Q: What does DFT-PBEsol give for the (010) surface of Li2ZnGeO4 (C2/m) (4.4 Å film)?
A: The average distance from each atom to its closest neighbor is 1.860 Å, the vertical distance between the film's topmost and bottommost nuclei is 3.352 Å and the shortest nearest-neighbor distance is 1.708 Å.

Q: What does PET-MAD-S 1.6 (machine-learned potential) give for the (11-20) surface of Li2Mg4CoAu (R-3m) (6.8 Å film)?
A: The surface energy γ is 1.02 J/m².

Q: What does DFT-PBEsol give for a neutral vacancy on the zirconium sublattice (VZr) in zirconium nitride (ZrN) (P6_3/mmc) (Zr-rich chemical potentials, 36 atoms per supercell, biaxial ε∥ = +1.5% in (0001))?
A: The formation enthalpy is 4.77 eV.

Task: estimate the DFT-PBEsol result for a nitrogen-on-oxygen substitution (NO) (4-fold site) in A-type scandia (1 in every 18 substituted).
Answer: lattice constant a 3.366 Å, c lattice constant 5.583 Å, mean dopant–neighbour distance over the 4 closest atoms 2.141 Å and volumetric strain based on volume per atom 0.821 %

Task: estimate the DFT-PBEsol result for the (001) surface plane of wolframite-type zinc tungstate (10.0 Å slab).
Answer: theoretical bandgap 3.00 eV

Q: What does PBE+D3(BJ) give for BiSbSe3 (R3m)?
A: The bulk modulus B is 40 GPa.

Task: estimate the PBEsol+D3(BJ) result for ordered GaP0.4As0.6 (Imm2).
Answer: me* 0.06 mₑ

Q: What does vdW-DF-C09 give for the (11-20) surface plane of ordered Ga0.6Al0.4Sb (R3m) (6.6 Å slab)?
A: The ionization potential is 4.68 eV.